Calculated properties

r2SCAN on HSE06 geometries gives silver on the aluminum site (Ag_Al) in wurtzite AlN (P6₃mc, no. 186) (charge 0, spin 1, about C1 symmetry, nucleus: N with 3 Al at 1.83 to 1.87 Å and 1 Ag at 2.12 Å, 3.49 Å from the atom with the most spin) (remark: in a test radical the isotropic part was over 25% off the all-electron value) a ¹⁴N isotropic hyperfine coupling constant of 7.90 MHz and a ¹⁴N anisotropic hyperfine constant b (A∥ = a + 2b) of 5.61 MHz.
DD-PBE0 on HSE06 geometries predicts that a boron vacancy defect complexed with beryllium on the boron site (Vac_B–Be_B) in hexagonal BN (at the measured lattice, charge -1, spin 1/2, about C1 symmetry, nucleus: N with 1 B at 1.44 Å, 1 N at 1.59 Å and 1 Be at 1.75 Å, 2.66 Å from the atom with the most spin) has a ¹⁴N isotropic hyperfine coupling constant of 15.4 MHz, a ¹⁴N anisotropic hyperfine constant b (A∥ = a + 2b) of 1.99 MHz, a ¹⁴N NQCC of 7.02 MHz and a net spin within the atom's Voronoi cell of 0.036 electrons.
PBEsol on HSE06 geometries gives a gallium vacancy defect complexed with beryllium on the gallium site (Vac_Ga–Be_Ga) in wurtzite GaN (P6₃mc, no. 186) (charge -1, spin 3/2, about C1 symmetry, nucleus: N with 1 Be at 1.76 Å and 2 Ga at 1.93 Å, with the most spin) a ¹⁴N isotropic hyperfine coupling constant of 7.44 MHz, a ¹⁴N anisotropic hyperfine constant b (A∥ = a + 2b) of 11.2 MHz, a ¹⁴N NQCC of 3.50 MHz and a net spin within the atom's Voronoi cell of 0.756 electrons.
r2SCAN on HSE06 geometries gives boron on the silicon site complexed with aluminum on the silicon site (B_Si–Al_Si) in β-Si₃N₄ (P6₃/m, no. 176) (charge -1, spin 1/2, about Cs symmetry, nucleus: N with 3 Si at 1.73 to 1.75 Å, 2.84 Å from the atom with the most spin, mean of 2 alike) (remark: in a test radical the isotropic part was over 25% off the all-electron value) a ¹⁴N isotropic hyperfine coupling constant of 5.97 MHz and a ¹⁴N anisotropic hyperfine constant b (A∥ = a + 2b) of 4.15 MHz.